[Boltzmann equation in the hybrid HSE06] stannite Cu2CdSiTe4: wave-like tunneling fraction of κ_L at 300 K from the Boltzmann transport equation with HSE06 = 1.66 %, anisotropy factor κ_lat(max)/κ_lat(min) at T = 300 K from the BTE with the HSE06 hybrid functional = 1.30, lattice thermal conductivity along the least conductive direction at 300 K (BTE, HSE06) = 3.83 W/(m·K), mean ratio of phonon linewidth to phonon frequency at 300 K from the Boltzmann equation with HSE06 force constants = 1.49 %, orientation-averaged phonon thermal conductivity at 300 K calculated with the HSE06 hybrid functional = 4.59 W/(m·K)
[Boltzmann equation in the hybrid HSE06] tetragonal BeCdGe2P4 (space group No. 82): wave-like tunneling fraction of κ_L at 300 K from the Boltzmann transport equation with HSE06 = 0.25 %, anisotropy factor κ_lat(max)/κ_lat(min) at T = 300 K from the BTE with the HSE06 hybrid functional = 1.17, lattice thermal conductivity along the least conductive direction at 300 K (BTE, HSE06) = 19.49 W/(m·K), mean ratio of phonon linewidth to phonon frequency at 300 K from the Boltzmann equation with HSE06 force constants = 0.44 %, orientation-averaged phonon thermal conductivity at 300 K calculated with the HSE06 hybrid functional = 21.75 W/(m·K)
[Boltzmann equation in the hybrid HSE06] tetragonal Na2CdSnS4 (space group No. 82): wave-like tunneling fraction of κ_L at 300 K from the Boltzmann transport equation with HSE06 = 5.53 %, anisotropy factor κ_lat(max)/κ_lat(min) at T = 300 K from the BTE with the HSE06 hybrid functional = 1.07, lattice thermal conductivity along the least conductive direction at 300 K (BTE, HSE06) = 2.36 W/(m·K), mean ratio of phonon linewidth to phonon frequency at 300 K from the Boltzmann equation with HSE06 force constants = 3.09 %, orientation-averaged phonon thermal conductivity at 300 K calculated with the HSE06 hybrid functional = 2.4 W/(m·K)
[Boltzmann equation in the hybrid HSE06] orthorhombic MnV2O5 (space group No. 63): wave-like tunneling fraction of κ_L at 300 K from the Boltzmann transport equation with HSE06 = 5.91 %, mode-averaged phonon linewidth normalized by frequency at 300 K with the HSE06 hybrid functional = 2.5 %
[Boltzmann equation in the hybrid HSE06] ilmenite-type MgSnO3 (space group R-3): wave-like tunneling fraction of κ_L at 300 K from the Boltzmann transport equation with HSE06 = 2.33 %, anisotropy factor κ_lat(max)/κ_lat(min) at T = 300 K from the BTE with the HSE06 hybrid functional = 1.10, smallest eigenvalue of the HSE06 κ_l tensor at 300 K = 12.0 W/(m·K), mean ratio of phonon linewidth to phonon frequency at 300 K from the Boltzmann equation with HSE06 force constants = 1.35 %, orientationally averaged κ_ph at T = 300 K from the BTE with HSE06 force constants = 12.83 W/(m·K) [lab value: MgSnO3 (phase not stated): thermal conductivity = 0.0808 W/(cm K) (321.7 K, bulk density 5.18 g/cm3, water absorption 0.26%)]
[Boltzmann equation in the hybrid HSE06] rhombohedral CdAl4As4Se (space group No. 160): wave-like tunneling fraction of κ_L at 300 K from the Boltzmann transport equation with HSE06 = 0.56 %, anisotropy factor κ_lat(max)/κ_lat(min) at T = 300 K from the BTE with the HSE06 hybrid functional = 3.69, lattice thermal conductivity along the least conductive direction at 300 K (BTE, HSE06) = 5.91 W/(m·K), mean ratio of phonon linewidth to phonon frequency at 300 K from the Boltzmann equation with HSE06 force constants = 0.56 %, orientation-averaged phonon thermal conductivity at 300 K calculated with the HSE06 hybrid functional = 16.5 W/(m·K)
[Boltzmann equation in the hybrid HSE06] Zr3O3N2 (space group Cmcm): wave-like tunneling fraction of κ_L at 300 K from the Boltzmann transport equation with HSE06 = 2.79 %, anisotropy factor κ_lat(max)/κ_lat(min) at T = 300 K from the BTE with the HSE06 hybrid functional = 1.41, lattice thermal conductivity along the least conductive direction at 300 K (BTE, HSE06) = 12.77 W/(m·K), mean ratio of phonon linewidth to phonon frequency at 300 K from the Boltzmann equation with HSE06 force constants = 1.59 %, orientation-averaged phonon thermal conductivity at 300 K calculated with the HSE06 hybrid functional = 15.7 W/(m·K)
[Boltzmann equation in the hybrid HSE06] Mg3(BO3)F3 (space group P63/m): wave-like tunneling fraction of κ_L at 300 K from the Boltzmann transport equation with HSE06 = 5.38 %, anisotropy factor κ_lat(max)/κ_lat(min) at T = 300 K from the BTE with the HSE06 hybrid functional = 2.49, lattice thermal conductivity along the least conductive direction at 300 K (BTE, HSE06) = 7.50 W/(m·K), mean ratio of phonon linewidth to phonon frequency at 300 K from the Boltzmann equation with HSE06 force constants = 1.11 %, orientationally averaged κ_ph at T = 300 K from the BTE with HSE06 force constants = 11.24 W/(m·K), directionally averaged HSE06 κ_L at 300 K with 20 nm grains = 5.71 W/(m·K)
[Boltzmann equation in the hybrid HSE06] orthorhombic Cd2SnSiN4 (space group No. 31): wave-like tunneling fraction of κ_L at 300 K from the Boltzmann transport equation with HSE06 = 0.51 %, anisotropy factor κ_lat(max)/κ_lat(min) at T = 300 K from the BTE with the HSE06 hybrid functional = 1.28, lattice thermal conductivity along the least conductive direction at 300 K (BTE, HSE06) = 19.49 W/(m·K), mean ratio of phonon linewidth to phonon frequency at 300 K from the Boltzmann equation with HSE06 force constants = 0.63 %, orientation-averaged phonon thermal conductivity at 300 K calculated with the HSE06 hybrid functional = 22.6 W/(m·K)
[Boltzmann equation in the hybrid HSE06] PrInO3 (space group Pnma): wave-like tunneling fraction of κ_L at 300 K from the Boltzmann transport equation with HSE06 = 14.47 %, anisotropy factor κ_lat(max)/κ_lat(min) at T = 300 K from the BTE with the HSE06 hybrid functional = 1.08, lattice thermal conductivity along the least conductive direction at 300 K (BTE, HSE06) = 3.30 W/(m·K), mean ratio of phonon linewidth to phonon frequency at 300 K from the Boltzmann equation with HSE06 force constants = 3.84 %, orientationally averaged κ_ph at T = 300 K from the BTE with HSE06 force constants = 3.46 W/(m·K), directionally averaged HSE06 κ_L at 300 K with 20 nm grains = 1.83 W/(m·K)
[Boltzmann equation in the hybrid HSE06] rhombohedral HgGa4As4S (space group No. 160): wave-like tunneling fraction of κ_L at 300 K from the Boltzmann transport equation with HSE06 = 1.58 %, anisotropy factor κ_lat(max)/κ_lat(min) at T = 300 K from the BTE with the HSE06 hybrid functional = 4.20, lattice thermal conductivity along the least conductive direction at 300 K (BTE, HSE06) = 2.18 W/(m·K), mean ratio of phonon linewidth to phonon frequency at 300 K from the Boltzmann equation with HSE06 force constants = 1.21 %, orientationally averaged κ_ph at T = 300 K from the BTE with HSE06 force constants = 6.81 W/(m·K), directionally averaged HSE06 κ_L at 300 K with 20 nm grains = 2.79 W/(m·K)
[Boltzmann equation in the hybrid HSE06] Al4SiC4 (space group P63mc): wave-like tunneling fraction of κ_L at 300 K from the Boltzmann transport equation with HSE06 = 1.03 %, anisotropy factor κ_lat(max)/κ_lat(min) at T = 300 K from the BTE with the HSE06 hybrid functional = 1.61, lattice thermal conductivity along the least conductive direction at 300 K (BTE, HSE06) = 21.69 W/(m·K), mean ratio of phonon linewidth to phonon frequency at 300 K from the Boltzmann equation with HSE06 force constants = 0.85 %, orientation-averaged phonon thermal conductivity at 300 K calculated with the HSE06 hybrid functional = 30.54 W/(m·K)
[Boltzmann equation in the hybrid HSE06] rhombohedral NiGe(BO3)2 (space group No. 148): wave-like tunneling fraction of κ_L at 300 K from the Boltzmann transport equation with HSE06 = 1.40 %, mean ratio of phonon linewidth to phonon frequency at 300 K from the Boltzmann equation with HSE06 force constants = 0.88 %
[Boltzmann equation in the hybrid HSE06] Cu2CdSiTe2S2 (space group C2): wave-like tunneling fraction of κ_L at 300 K from the Boltzmann transport equation with HSE06 = 2.15 %, anisotropy factor κ_lat(max)/κ_lat(min) at T = 300 K from the BTE with the HSE06 hybrid functional = 1.16, lattice thermal conductivity along the least conductive direction at 300 K (BTE, HSE06) = 3.14 W/(m·K), mean ratio of phonon linewidth to phonon frequency at 300 K from the Boltzmann equation with HSE06 force constants = 3.06 %, orientation-averaged phonon thermal conductivity at 300 K calculated with the HSE06 hybrid functional = 3.47 W/(m·K)
[Boltzmann equation in the hybrid HSE06] hexagonal Sr3SbBO3 (space group No. 194): wave-like tunneling fraction of κ_L at 300 K from the Boltzmann transport equation with HSE06 = 5.87 %, anisotropy factor κ_lat(max)/κ_lat(min) at T = 300 K from the BTE with the HSE06 hybrid functional = 1.02, lattice thermal conductivity along the least conductive direction at 300 K (BTE, HSE06) = 2.53 W/(m·K), mean ratio of phonon linewidth to phonon frequency at 300 K from the Boltzmann equation with HSE06 force constants = 2.52 %, orientation-averaged phonon thermal conductivity at 300 K calculated with the HSE06 hybrid functional = 2.56 W/(m·K)
[Boltzmann equation in the hybrid HSE06] MgNb2O6 (space group Pbcn): wave-like tunneling fraction of κ_L at 300 K from the Boltzmann transport equation with HSE06 = 11.50 %, anisotropy factor κ_lat(max)/κ_lat(min) at T = 300 K from the BTE with the HSE06 hybrid functional = 1.68, smallest eigenvalue of the HSE06 κ_l tensor at 300 K = 4.58 W/(m·K), mean ratio of phonon linewidth to phonon frequency at 300 K from the Boltzmann equation with HSE06 force constants = 1.78 %, orientationally averaged κ_ph at T = 300 K from the BTE with HSE06 force constants = 5.67 W/(m·K)